compound, symmetry, case, functional, remark, result
tetragonal ZrSi2Ge, I4/mmm, -, rev-vdW-DF2, -, density of states within about 0.2 eV of the Fermi level 0.537 states/eV per atom; mean Fermi velocity 5.516 10⁵ m/s
cubic AlMn3, Fm-3m, -, PBEsol, not the ground state, density of states within about 0.2 eV of the Fermi level 1.401 states/eV per atom; mean Fermi velocity 1.850 10⁵ m/s; spin polarisation near the Fermi level 23.32 %; largest spin moment on one atom 0.623 μB
MgNi2B2, I4/mmm, -, r2SCAN, -, "density of states within about 0.2 eV of the Fermi level 0.512 states/eV per atom; Drude plasma energy (mean over directions) 5.483 eV; Drude plasma energy (in the basal plane) 5.238 eV; Drude plasma energy (along c) 5.943 eV; resistivity times mean free path, ρλ (mean over directions) 7.849 10⁻¹⁶ Ω m²; resistivity times mean free path, ρλ (in the basal plane) 8.102 10⁻¹⁶ Ω m²"
antiperovskite AlSc3C, Pm-3m, -, rev-vdW-DF2, -, density of states within about 0.2 eV of the Fermi level 0.205 states/eV per atom
tetragonal Sn2Rh, I4/mcm, "+3% biaxial strain in (110), no Poisson relaxation", PBEsol, -, "density of states within about 0.2 eV of the Fermi level 0.439 states/eV per atom; energy relative to the unstrained cell 28.23 meV/atom; mean in-plane stress, positive in tension 7.166 GPa"
cubic InPd2Ti, Fm-3m, -, GAM, -, density of states within about 0.2 eV of the Fermi level 0.888 states/eV per atom; mean Fermi velocity 2.608 10⁵ m/s
tetragonal Pd2Fe2Cr, I4/mmm, -, r2SCAN, doubtful, density of states within about 0.2 eV of the Fermi level 0.626 states/eV per atom; spin polarisation near the Fermi level -39.10 %; largest spin moment on one atom 3.232 μB
Ti3NiPd2Ge3, Amm2, +3% uniaxial strain along [100], r2SCAN+SOC, -, "density of states within about 0.2 eV of the Fermi level 0.541 states/eV per atom; energy relative to the unstrained cell 6.074 meV/atom; uniaxial stress, positive in tension 4.494 GPa"
orthorhombic CoTi3, Immm, +3% shear deformation between [100] and [001], r2SCAN+rVV10, -, density of states within about 0.2 eV of the Fermi level 1.078 states/eV per atom; mean Fermi velocity 2.573 10⁵ m/s; energy relative to the unstrained cell 2.831 meV/atom; shear stress 2.051 GPa
YSi2, P6/mmm, +1.6% uniaxial strain along [0001], AM05, -, density of states within about 0.2 eV of the Fermi level 0.578 states/eV per atom; mean Fermi velocity 7.001 10⁵ m/s
tetragonal Ni4Mo, I4/m, -, LDA (VWN), -, density of states within about 0.2 eV of the Fermi level 1.027 states/eV per atom
tetragonal PbTa2, I4/mmm, -, r2SCAN+SOC, -, density of states within about 0.2 eV of the Fermi level 0.371 states/eV per atom; mean Fermi velocity 4.831 10⁵ m/s
Nb3Ru4Al, Cmmm, -, AM05, -, density of states within about 0.2 eV of the Fermi level 0.812 states/eV per atom
trigonal ReVP2, P-3m1, -, WC, -, density of states within about 0.2 eV of the Fermi level 0.538 states/eV per atom; mean Fermi velocity 4.077 10⁵ m/s
monoclinic ordered W0.75Mo0.25N, Pm, -, SG4, -, density of states within about 0.2 eV of the Fermi level 0.696 states/eV per atom
trigonal Al2Fe7, P-3m1, +2.4% (0001) biaxial strain, HSE12s, -, "density of states within about 0.2 eV of the Fermi level 0.429 states/eV per atom; spin polarisation near the Fermi level -46.72 %; largest spin moment on one atom 3.379 μB; energy relative to the unstrained cell 4.030 meV/atom; mean in-plane stress, positive in tension 3.671 GPa"
tetragonal Rh4ZrMg2Ge, P4/mmm, -, rVV10, -, density of states within about 0.2 eV of the Fermi level 0.288 states/eV per atom
CrB-type TaB, -, +1.5% [001] uniaxial strain, r2SCAN, -, "density of states within about 0.2 eV of the Fermi level 0.196 states/eV per atom; mean Fermi velocity 6.730 10⁵ m/s; energy relative to the unstrained cell 3.830 meV/atom; uniaxial stress, positive in tension 7.393 GPa"
cubic MoVW2, Fm-3m, -, TPSS, -, density of states within about 0.2 eV of the Fermi level 0.461 states/eV per atom; mean Fermi velocity 6.838 10⁵ m/s
Ba2TiTaO6, P4/mmm, -, rMS-RPBEl, -, density of states within about 0.2 eV of the Fermi level 0.227 states/eV per atom
TaPt2S2Se4, P3m1, -, LDA, -, density of states within about 0.2 eV of the Fermi level 0.278 states/eV per atom
Sc3GeO, Pm-3m, -, vdW-DF3-opt2, -, density of states within about 0.2 eV of the Fermi level 0.915 states/eV per atom; shear modulus (Hill average) 39.76 GPa; Young's modulus (Hill average) 106.9 GPa; elastic constant C11 173.6 GPa; elastic constant C12 84.28 GPa; elastic constant C44 36.78 GPa
orthorhombic V3C4, Immm, -, r2SCAN, -, density of states within about 0.2 eV of the Fermi level 0.557 states/eV per atom
tetragonal PbHgCu2Se4, I-42m, -, HSE06, -, density of states within about 0.2 eV of the Fermi level 0.037 states/eV per atom
TaMoW8, P-1, -, r2SCAN, -, density of states within about 0.2 eV of the Fermi level 0.367 states/eV per atom
Pt2Si, I4/mmm, +5.4% shear strain between [110] and [001], HSE06, -, density of states within about 0.2 eV of the Fermi level 0.204 states/eV per atom; mean Fermi velocity 12.45 10⁵ m/s; energy relative to the unstrained cell 9.906 meV/atom; shear stress 3.801 GPa
tetragonal Sc2SbTe, P4/mmm, -, HSE06, -, density of states within about 0.2 eV of the Fermi level 0.381 states/eV per atom; mean Fermi velocity 6.643 10⁵ m/s
NaNSe3, R-3c, -, LDA, -, density of states within about 0.2 eV of the Fermi level 0.712 states/eV per atom
trigonal MoRbTeO6, P312, -, PBEsol, -, density of states within about 0.2 eV of the Fermi level 0.194 states/eV per atom
trigonal Si5C, P3m1, +0.8% (0001) biaxial strain, r2SCAN+rVV10, -, "density of states within about 0.2 eV of the Fermi level 0.060 states/eV per atom; energy relative to the unstrained cell 1.368 meV/atom; mean in-plane stress, positive in tension 1.712 GPa"
tetragonal CdSn4Te5, I4, at the lattice parameters of Sn4GeTe5, PBEsol, -, density of states within about 0.2 eV of the Fermi level 0.129 states/eV per atom
tetragonal Zn2PtBaSi, I4mm, -, AM05, -, density of states within about 0.2 eV of the Fermi level 0.424 states/eV per atom